When Zn(0001) on a X2 oxyorthosilicate-type Y2SiO5(−111) substrate is calculated with r2SCAN+rVV10, the interfacial separation is 2.23 Å. We ran r2SCAN+rVV10 on Zn(0001) on MgWO4(010) (wolframite structure) and found that its interfacial separation is 2.69 Å. When Cd(0001) on a bixbyite-type Sc2O3(110) substrate is calculated with r2SCAN+rVV10, the interfacial separation is 2.49 Å. We ran r2SCAN+rVV10 on In(101) on a β-NaFeO2-type LiGaO2(010) substrate and found that its interfacial separation is 2.30 Å. We ran r2SCAN+rVV10 on Tl(0001) on a sinoite-type Si2N2O(110) substrate and found that its interfacial separation is 2.20 Å. When Al(111) on a TaN(11−20) (ε-TaN type) substrate is calculated with r2SCAN+rVV10, the interfacial separation is 1.92 Å. When Ru(0001) on a ZrO2(101) (tetragonal zirconia type) substrate is calculated with r2SCAN+rVV10, the interfacial separation is 1.60 Å. We ran r2SCAN+rVV10 on Ta(110) on a B-type pentoxide-type Ta2O5(100) substrate and found that its interfacial separation is 1.58 Å. When Ni(001) on a Si3N4(0001) (β-silicon nitride type) substrate is calculated with r2SCAN+rVV10, the interfacial separation is 1.48 Å. We ran r2SCAN+rVV10 on Cu(001) on a fluorite-type BaF2(110) substrate and found that its interfacial separation is 2.44 Å. When AgMg(110) on a C(110) (diamond type) substrate is calculated with r2SCAN+rVV10, the interfacial separation is 1.95 Å. When Ru(0001) on a fluorite-type SrF2(110) substrate is calculated with r2SCAN+rVV10, the interfacial separation is 2.28 Å.